First-principles data

Silver substituting for lead in β-PbO in Pbcm (substitution level 1/16) was studied in r2SCAN+rVV10, where its substitution energy equals 3.27 eV.

Lutetium substituting for scandium in tetragonal ScNaO2 in I41/amd (substitution level 1/8) was studied in r²SCAN, where its substitution energy equals 0.05 eV.

Iodine substituting for selenium in trigonal ordered Ta0.75Nb0.25S1.75Se0.25 in P3m1 (substitution level 1/4) was studied in optB88-vdW (remark: doubtful: it includes the strain energy of another functional's geometry), where its substitution energy equals -0.08 eV.

Within GGA-PBE, gadolinium substituting for lanthanum in hexagonal La2O3 (substitution level 1/12) is found to have a substitution energy of 0.10 eV.